α-zirconium diantimonide(321) slab | DFT-r2SCAN | γ_surf: 0.92 J/m^2
Al2Mn2Ge(100) slab (C2/m, #12) | DFT-r2SCAN | γ_surf: 1.41 J/m^2
Ir2Hf(100) slab (Cmmm, #65) | DFT-r2SCAN | γ_surf: 2.75 J/m^2
NbZr3O(110) slab (Pm-3m, #221) | DFT-r2SCAN | γ_surf: 1.93 J/m^2
HgCu2GeTe3S(221) slab (Cm, #8) | r2SCAN+rVV10 | γ_surf: 0.47 J/m^2
ZrCu6Si2 (P4/mmm), (113) surface | RPBE | γ_surf: 1.22 J/m^2
Hf3P(111) slab (P42/n, #86) | DFT-r2SCAN | γ_surf: 2.03 J/m^2
hollandite-type manganese(IV) oxide(100) slab | DFT-r2SCAN | γ_surf: 1.01 J/m^2